When the formation of [Sn(NH3)(H2O)5]²⁺ from [Sn(H2O)5]²⁺ and NH3 in water is calculated with ωB97M-V/SMD//B3LYP-D4 with no outer waters (remark: this method missed its lab check; the method's mean absolute error on like measurements is 8.1 log units), the log10 K_assoc at T = 25 °C is 5.1 and the standard-state reaction Gibbs free energy (25 °C) is -29.2 kJ mol⁻¹. When the aqueous equilibrium [Pd(H2O)4]²⁺ + C3H3N2⁻ ⇌ [Pd(C3H4N2)(OH)(H2O)2]⁺ + H2O (ligand, in any protonation state: imidazole) is calculated with ωB97M-V/SMD//B3LYP-D4 with 12 explicit outer waters (remark: this method missed its lab check; the method's mean absolute error on like measurements is 1.8 log units; a structure keeps a stray imaginary mode), the log10 K_assoc at T = 25 °C is 22.6 and the standard-state reaction Gibbs free energy (25 °C) is -128.8 kJ mol⁻¹. We ran ωB97M-V/SMD//B3LYP-D4 with 12 explicit outer waters plus a DLPNO-CCSD(T) correction found without them on NH3 binding to [Pd(NH3)(H2O)3]²⁺ in water (giving [Pd(NH3)2(H2O)2]²⁺ + H2O) (remark: the same calculation in ωB97M-V/SMD missed its lab check; the method's mean absolute error on like measurements is 2.3 log units) and found that its log10 K_assoc at T = 25 °C is 11.0. When C3H4N2 binding to [Zn(H2O)6]²⁺ in water (giving [Zn(C3H4N2)(H2O)5]²⁺ + H2O) (ligand, in any protonation state: pyrazole) is calculated with ωB97M-V/SMD//B3LYP-D4 with 12 explicit outer waters (remark: this method missed its lab check; the method's mean absolute error on like measurements is 1.8 log units), the log10 K_assoc at T = 25 °C is 3.7 and the standard-state reaction Gibbs free energy (25 °C) is -20.9 kJ mol⁻¹. We ran ωB97M-V/C-PCM//B3LYP-D4 with no outer waters on the ligand exchange [Pt(H2O)4]²⁺ + C5H7O2⁻ ⇄ [Pt(C5H7O2)(H2O)2]⁺ + 2 H2O in aqueous medium (ligand, in any protonation state: acetylacetonate) (remark: the same calculation in ωB97M-V/SMD missed its lab check) and found that its log10 K_assoc at T = 25 °C is 37.1. We ran DLPNO-CCSD(T)/CBS//B3LYP-D4 plus ωB97M-V/SMD solvation with no outer waters on the ligand substitution [Al(H2O)6]³⁺ + H2P2O7²⁻ → [Al(H2P2O7)(H2O)5]⁺ + H2O in water (ligand, in any protonation state: pyrophosphate) (remark: the same calculation in ωB97M-V/SMD missed its lab check; the method's mean absolute error on like measurements is 9.5 log units) and found that its log10 K_assoc at T = 25 °C is 17.4. When Cl⁻ coordination to aqueous [CoCl(H2O)5]²⁺ forming [CoCl2(H2O)4]⁺ and releasing H2O is calculated with ωB97M-V/C-PCM//B3LYP-D4 with no outer waters (remark: the same calculation in ωB97M-V/SMD missed its lab check; a closed shell was kept, though an open one is lower), the log10 K_assoc at T = 25 °C is 11.2. We ran r2SCAN-D4/SMD//B3LYP-D4 with no outer waters on [Ir(H2O)6]³⁺(aq) + NO3⁻(aq) ⇌ [Ir(NO3)(H2O)5]²⁺(aq) + H2O (ligand, in any protonation state: nitrate) (remark: the same calculation in ωB97M-V/SMD missed its lab check; the method's mean absolute error on like measurements is 8.8 log units) and found that its log10 K_assoc at T = 25 °C is 7.6. We ran ωB97M-V/C-PCM//B3LYP-D4 with no outer waters on the binding of Cl⁻ to [SbCl5(H2O)] in water to give [SbCl6]⁻ and H2O (remark: the same calculation in ωB97M-V/SMD missed its lab check) and found that its log10 K_assoc at T = 25 °C is 11.8. We ran ωB97M-V/C-PCM//B3LYP-D4 with no outer waters on the displacement of 2 H2O from [Co(H2O)6]²⁺(aq) by CO3²⁻(aq) to form [Co(CO3)(H2O)4](aq) (ligand, in any protonation state: carbonate) (remark: the same calculation in ωB97M-V/SMD missed its lab check) and found that its log10 K_assoc at T = 25 °C is 25.3. We ran ωB97M-V/C-PCM//B3LYP-D4 with no outer waters on the aqueous equilibrium [Ir(H2O)6]³⁺ + NH3 ⇌ [Ir(NH3)(H2O)5]³⁺ + H2O (remark: the same calculation in ωB97M-V/SMD missed its lab check) and found that its log10 K_assoc at T = 25 °C is 17.0. When the aqueous equilibrium [Co(H2O)6]³⁺ + C2H4O7P2⁴⁻ ⇌ [Co(C2H4O7P2)(H2O)3]⁻ + 3 H2O (ligand, in any protonation state: 1-hydroxyethane-1,1-diphosphonate) is calculated with ωB97M-V/SMD//B3LYP-D4 with no outer waters (remark: this method missed its lab check; the method's mean absolute error on like measurements is 8.1 log units; a ligand is largely a radical, so the oxidation state is only formal), the log10 K_assoc at T = 25 °C is 60.1 and the standard-state reaction Gibbs free energy (25 °C) is -342.8 kJ mol⁻¹.